Crystal & Symmetry & System & Functional & Remark & Result \\
\hline
tetragonal In$_{3}$Zn$_{2}$(1 0 0) surface & P4/mbm & film 14.4 angstroms in thickness & DFT-LDA & - & work function 4.1 eV \\
tetragonal Ga$_{2}$BAs$_{3}$(1 0 0) surface & I$\bar{4}$m2 & film 7.5 angstroms in thickness & HSE & - & electron affinity 4.2 eV \\
monoclinic Bi$_{2}$RhTi$_{4}$ & C2/c & neutral missing titanium atom (v$_{Ti}$), supercell size: 28 atoms, reference: pure elements & r2SCAN+SOC & doubtful: it includes the strain energy of another functional's geometry & formation energy 1.7 eV \\
orthorhombic In$_{2}$Pt$_{8}$Ni$_{3}$Fe$_{3}$ & Fmm2 & - & GGA-PBEsol & - & formation energy -0.2 eV/atom \\
triclinic Pt$_{2}$VS$_{4}$Te$_{2}$ & P$\bar{1}$ & neutral missing platinum atom (Va$_{Pt}$), 36-site supercell & r2SCAN+D3(BJ) & - & mean outward shift of the defect site's first shell of neighbours 0.044 Å; largest shift of a host atom 0.322 Å \\
TiAlBrCl5 & P1 & - & r²SCAN & - & mean distance from Cl to its 2 nearest neighbours 2.394 Å \\
monoclinic Sc$_{8}$P$_{3}$S$_{4}$ & C2/m & neutral missing sulfur atom (v$_{S}$) (site 3 of 3), 30-site supercell & GGA-PBEsol & - & density of states within about 0.4 eV of the Fermi level 0.449 states/eV per atom \\
tetragonal CuAu$_{4}$ & I4/mmm & - & PET-MAD-S 1.6 (machine-learned potential) & - & lowest optical phonon at the zone centre (negative if imaginary) 47.74 cm⁻¹ \\
In$_{2}$GaAlO$_{6}$ & P1 & neutral O vacancy defect (next to 2 Al and 1 In), 30-atom cell & HSE06@PBE & - & theoretical widest gap near the Fermi level 2.091 eV; theoretical gap between filled and empty levels 2.091 eV \\
orthorhombic Ti$_{2}$BN(0 0 1) surface & Cmcm & film 7.5 angstroms in thickness & r²SCAN & - & surface energy 3.0 J/m2 \\
orthorhombic Cu$_{4}$Ag$_{5}$ & Fmmm & - & HSE & doubtful: it includes the strain energy of another functional's geometry & formation energy 0.0 eV/atom \\
InAl4As3Sb2 & Cm & (010) surface, 4.2 Å film & rVV10 & - & ionization energy 5.4 eV \\
ThNiSi & I41md & - & r2SCAN+rVV10 & - & formation energy -0.8 eV/atom \\
trigonal RhBaTeO$_{6}$ & P312 & - & r²SCAN & - & formation energy -1.6 eV/atom \\
Hf4O & - & (010) film, about 14 Å thick, with Ti for the outermost Hf & GGA-PBEsol & - & work function 3.4 eV \\
Sr2CrNbO6 & C2/m & neutral O interstitial, 30-atom cell & r2SCAN+rVV10 & not the ground state & net spin moment of the cell 9 μB; largest spin moment on one atom 2.470 μB \\